Calculated properties

transition-state theory on optB88-vdW//r²SCAN+rVV10 predicts that aniline adsorbed on Si0.5Ge0.5(100), with OH on each dimer's Si and H on its Ge, on alternate sides of the row (in-plane cell area 1.22 nm²) (remark: not checked against measurements; one random arrangement of the alloy) has a Arrhenius activation energy of molecular desorption (250 °C) of 0.75 eV, a log10 of the rate constant of molecular desorption in s⁻¹ (150 °C) of 8.6, a log10 of the rate constant of molecular desorption in s⁻¹ (250 °C) of 10.4, a log10 of the rate constant of molecular desorption in s⁻¹ (350 °C) of 11.5 and a log10 of the rate constant of molecular desorption in s⁻¹ (450 °C) of 12.3. transition-state theory on optB88-vdW//r²SCAN+rVV10 gives (1-ethyl-1,4-cyclohexadiene)(ethylbenzene)ruthenium adsorbed on a full inhibitor layer of (dimethylamino)trimethylsilane (bound by SiMe3(NMe2) + H* → SiC3H9* + C2H7N; 2.8 per nm²), less one molecule per cell, on amorphous SiO2 surface bearing 4.1 OH groups per nm² (in-plane cell area 1.45 nm²) (remark: not checked against measurements; one patch of a glass that a learned potential made; the slab has a lower form; with estimated vibrations) a Arrhenius activation energy of molecular desorption (250 °C) of 1.04 eV, a log10 of the rate constant of molecular desorption in s⁻¹ (150 °C) of 6.7, a log10 of the rate constant of molecular desorption in s⁻¹ (250 °C) of 9.1 and a log10 of the rate constant of molecular desorption in s⁻¹ (350 °C) of 10.7. transition-state theory on optB88-vdW//r²SCAN+rVV10 gives (cyclopentadienyl)trimethoxohafnium adsorbed on clean W(110) surface (in-plane cell area 1.13 nm²) (remark: not checked against measurements) a Arrhenius activation energy of molecular desorption (250 °C) of 3.29 eV, a log10 of the rate constant of molecular desorption in s⁻¹ (150 °C) of -16.0, a log10 of the rate constant of molecular desorption in s⁻¹ (250 °C) of -8.5, a log10 of the rate constant of molecular desorption in s⁻¹ (350 °C) of -3.5 and a log10 of the rate constant of molecular desorption in s⁻¹ (450 °C) of 0.2. transition-state theory on optB88-vdW//r²SCAN+rVV10 gives bis(ethylcyclopentadienyl)ruthenium adsorbed on a full inhibitor layer of CF3COOH (bound by CF3COOH → C2O2F3* + ½ H2; 5.6 per nm²), less one molecule per cell, on bare TiN(100) surface (in-plane cell area 1.78 nm²) (remark: not checked against measurements; with estimated vibrations) a Arrhenius activation energy of molecular desorption (250 °C) of 0.78 eV, a log10 of the rate constant of molecular desorption in s⁻¹ (150 °C) of 8.9, a log10 of the rate constant of molecular desorption in s⁻¹ (250 °C) of 10.7 and a log10 of the rate constant of molecular desorption in s⁻¹ (350 °C) of 11.9.